Simulation summary

[HSE06 on r2SCAN geometries] amorphous InGaZnO₄ generated with a cooling rate of 3 K/ps, O atom (bonded to 1 Ga and 2 Zn; to 1 In, 1 Ga and 2 Zn without the defect; 2.63 Å from the defect) at an O vacancy (charge 0; the missing O was bonded to 1 Ga and 2 Zn; nearest metals Zn at 1.5 Å, Ga at 1.7 Å, Zn at 1.9 Å, Zn at 3.2 Å and Zn at 3.5 Å) (remark: such values missed their lab check; a learned potential made the glass): oxygen-17 quadrupolar coupling C_Q = 3.81 MHz